Calculated properties

MgO (space group Fm-3m), vacancy of O next to interstitial H, charge +1, Oh symmetry; r²SCAN (remark: the H fills the vacancy); average distance between the defect H atom and 6 neighboring Mg atoms: 2.201 Å; net integrated spin magnetization: 0 μB